Calculated properties

[BLYP] CoF4Rb2 (I4/mmm): density of states within about 0.2 eV of the Fermi level = 0.797 states/eV per atom, spin polarisation near the Fermi level = -100 %, largest spin moment on one atom = 2.640 μB
[HSE06] CuPtW (P4/nmm), (100) surface, 4.1 Å slab: density of states within about 0.2 eV of the Fermi level = 0.440 states/eV per atom
[HSEsol] GeRh2Zn (P4/mmm): density of states within about 0.2 eV of the Fermi level = 0.292 states/eV per atom, mean Fermi velocity = 5.512 10⁵ m/s
[r2SCAN] AuCuIn4 (P4/mmm), (101) surface, 3.7 Å slab: density of states within about 0.2 eV of the Fermi level = 0.425 states/eV per atom
[N12] Ag3Pt2, (110)-oriented film, ≈9-Å-thick layer, film plane {210} in the underlying cubic frame: density of states within about 0.2 eV of the Fermi level = 0.572 states/eV per atom
[HSE06] Rh2Ti2Y (I4/mmm), (100) surface, 6.3 Å slab: density of states within about 0.2 eV of the Fermi level = 0.637 states/eV per atom
[r2SCAN] Ir8Rh, (100)-oriented film, roughly 8 Å in thickness, a {110} face of the cubic parent, outermost iridium substituted with cobalt: density of states within about 0.2 eV of the Fermi level = 0.947 states/eV per atom, spin polarisation near the Fermi level = -10.38 %, largest spin moment on one atom = 2.164 μB
[HSE12] rock-salt YSb (Fm-3m), (001) surface, 12.2 Å film: density of states within about 0.2 eV of the Fermi level = 0.037 states/eV per atom
[HSE06] AsCuZn (P-3m1), (0001) surface, 21.6 Å slab: density of states within about 0.2 eV of the Fermi level = 0.331 states/eV per atom
[HSEsol] Pt7Ni2, (11-20) film, about 7 Å thick ({211} on the underlying cubic axes), with Ir for the outermost Pt: density of states within about 0.2 eV of the Fermi level = 0.486 states/eV per atom, spin polarisation near the Fermi level = 3.38 %, largest spin moment on one atom = 1.417 μB
[PBEsol] Ga3Ti2 (P4/m), (100) surface, 9.3 Å slab: density of states within about 0.2 eV of the Fermi level = 0.661 states/eV per atom
[HISS] AuGa3Rh (C2/m): density of states within about 0.2 eV of the Fermi level = 0.256 states/eV per atom